Computed values

Compound; Symmetry; System; Functional; Result
NbV₂Se₄Te₂; P3m1; ↑↓↑↓ spin stacking of (112̄0) planes; MS-B86bl; "electronic density of states near the Fermi level (within about 0.4 eV) 0.632 states/eV per atom; largest on-site spin moment 0.819 Bohr magnetons"
In₆N₄PAs; P3m1; -; DFT-LDA; calculated band gap Eg 0.00 eV
ZnSc2GeN4; I-42m; on the lattice of ZnGa2GeN4; N12; "elastic tensor component C33 294.7 GPa; elastic tensor component C44 37.36 GPa; ν_VRH 0.434"
CrCo; Pm3̄m; at the lattice parameters of CrAl; PBEsol+SOC; calculated band gap Eg 0.00 eV